{"formula": "initially clean W(110) carrying 14.2 O per square nanometre", "case": "one impact of a neutral 15 eV Ar atom, incident along the normal, on a line that passes 1.43 Å from O 1.2 Å above the top and 1.75 Å from O 1.2 Å above the top, slab temperature 0 K, depth below the host's uppermost atom (above it counts as negative)", "xc": "r2SCAN molecular dynamics", "remark": "one trajectory, not a mean", "depth of the projectile (at 1.3 fs) [Å]": -4.23, "depth of the projectile (at 8.9 fs) [Å]": -3.58, "depth of the projectile (at 16.6 fs) [Å]": -2.94, "depth of the projectile (at 26.2 fs) [Å]": -2.24, "depth of the projectile (at 43.8 fs) [Å]": -1.62, "depth of the projectile (at 45.7 fs) [Å]": -1.62}
{"formula": "amorphous 1:2:1 indium-gallium-zinc oxide", "case": "O atom (bonded to 2 In and 2 Ga; 2.82 Å from the defect) at an O vacancy (charge 0; the missing O was bonded to 1 In and 3 Ga; nearest metals Ga at 1.4 Å, In at 2.0 Å, Ga at 2.3 Å, Ga at 2.6 Å and Ga at 3.5 Å)", "xc": "LAK on r2SCAN geometries", "remark": "such values missed their lab check; a learned potential made the glass", "quadrupole coupling C_Q of ¹⁷O [MHz]": -3.13}
{"formula": "Ge(SiH₃)(OH)₂-SiH₃ + H₂O₂ reaction in water (Ge–Si bond oxidation, cluster model of SiGe)", "case": "6 additional explicit water molecules, 1 M etchant, stepwise oxidation", "xc": "LC-ωPBE-D3(BJ)/SMD//B3LYP-D4", "remark": "this method missed its lab check; in ωB97M-V/SMD it lies below a neighboring minimum, so is no barrier from that side", "Gibbs energy of the first transition state relative to the separated reactants (Si-O forms and 2 H transfers, 25 °C) [kJ/mol]": 78.6, "Gibbs energy of the second transition state relative to the separated reactants (H transfer, 25 °C) [kJ/mol]": 83.9}
{"formula": "alpha-germanium", "case": "P–Bi defect pair (PGe–BiGe), most stable geometry for each charge state", "xc": "DFT-r2SCAN", "remark": "the pair may not be bound", "relaxation volume (charge +2, Fermi level at the valence band top) [Å³]": 16.7, "relaxation volume (charge +2, Fermi level at the conduction band bottom) [Å³]": 31.6, "slope of the formation energy with tensile biaxial strain in the (001) plane (charge +2, Fermi level at the valence band top) [meV/%]": -98, "slope of the formation energy with tensile strain under uniaxial stress along [110] (charge +2, Fermi level at the valence band top) [meV/%]": -48}
{"formula": "amorphous In-Zn-O with In:Zn = 1:5", "case": "In atom (bonded to 6 O; 3.60 Å from the defect) at an O vacancy holding one H (charge +1; as H on metal; the missing O was bonded to 4 Zn; nearest metals Zn at 1.9 Å, Zn at 1.9 Å, Zn at 2.1 Å, Zn at 2.6 Å and Zn at 3.2 Å)", "xc": "HSE06 on r2SCAN geometries", "remark": "such values missed their lab check, which had only other elements; a learned potential made the glass; the sign means little, as η is near 1", "quadrupole coupling C_Q of ¹¹⁵In [MHz]": 211}
{"formula": "the gas-phase oxidative addition Rh(MeCp) + SiH4 → RhH(MeCp)(SiH3)", "xc": "r2SCAN-D4//ωB97X-D3(BJ)", "remark": "the same calculation in ωB97M-V missed its lab check on transition metals' reaction enthalpies; a species has a lower isomer", "reaction enthalpy at 298 K [kJ/mol]": -205.2}
{"formula": "hafnium zirconate (HfZrO₄)", "sg": "Pc", "case": "H–W defect pair (Hᵢ–W_Hf), polar orthorhombic phase, Hf and Zr in alternate (001) planes, charge 0, spin 1/2, about C1 symmetry, nucleus: O with 1 Hf at 2.10 Å, 1 H at 2.11 Å, 2 Zr at 2.15 to 2.26 Å and 1 W at 2.22 Å, 2.22 Å from the atom with the most spin", "xc": "DFT-HSE06", "net p spin on the atom (in its PAW sphere) [electrons]": -0.003}
{"formula": "a 6-atom Nb cluster on monolayer WS2", "case": "unreacted with the surface", "xc": "HSE06+D3(BJ)//r2SCAN+rVV10", "remark": "the same calculation in r2SCAN+rVV10 missed its lab check", "energy of the heaped or upright form less the flat-lying form [eV]": -2.60}
{"formula": "monoclinic hafnium dioxide", "sg": "P2₁/c", "case": "Sc–Sc defect pair (ScHf–ScHf), charge state 0", "xc": "DFT-r2SCAN", "remark": "such values missed their lab check, which had only other elements", "initial-state Hf 4f binding-energy shift from the perfect crystal (one atom 3.4 Å from the defect's centre) [eV]": 0.20, "initial-state Hf 4f binding-energy shift from the perfect crystal (one atom 4.2 Å from the defect's centre) [eV]": 0.24, "initial-state Hf 4f binding-energy shift from the perfect crystal (one atom 4.4 Å from the defect's centre) [eV]": -0.04, "initial-state Hf 4f binding-energy shift from the perfect crystal (one atom 4.5 Å from the defect's centre) [eV]": -0.04}
{"formula": "reaction cyclo[CH(SiH₃)CHCHCHCH]* → cyclo[CH(SiH₂)CHCHCHCH]* + H* on Mo/Si-terminated tetragonal MoSi₂(110)", "xc": "RPBE//rev-vdW-DF2", "remark": "not checked against measurements", "reaction energy (each species adsorbed separately) [eV]": -0.05}
{"formula": "inward migration of oxygen at the Ni/Si-terminated (010) surface of NiSi", "case": "axes b < a < c, 1.7 O atoms/nm², from its most stable site on the surface to that up to 2.15 Å deep", "xc": "RPBE on rescaled rev-vdW-DF2 geometries", "remark": "not checked against measurements; a whole plane shifted sideways, so it may depend on the slab's size; a lower route may have been missed", "overall barrier (without zero-point energy) [eV]": 3.54}
{"formula": "o-Hf₀.₅Zr₀.₅O₂(100) on a-SiO₂", "case": "O atom (bonded to 1 Si at 1.63 Å, 1 Zr at 2.05 Å and 1 Hf at 2.77 Å; 4.1 Å from the defect's centre; at the interface) at an O vacancy with added 2 H (charge 0; 0.3 Å into the amorphous SiO2 from the interface) in a stack", "xc": "PBEsol ΔSCF on HSE06 geometries", "remark": "atoms' shifts narrowly missed their lab check; one small model of the interface; the alloy is an ordered stand-in; atoms move off their sites", "core-level O 1s binding-energy shift (relative to the mean line inside the orthorhombic Hf0.5Zr0.5O2 without the defect) [eV]": 0.34, "initial-state part of the O 1s shift (relative to the mean line inside the orthorhombic Hf0.5Zr0.5O2 without the defect) [eV]": -0.17, "final-state (screening) part of the O 1s shift (relative to the mean line inside the orthorhombic Hf0.5Zr0.5O2 without the defect) [eV]": 0.51}